Computed values

formula; space group; functional; electronic contribution to the dielectric constant from r2SCAN
InSn2Br5; I4/mcm; r²SCAN; 6.28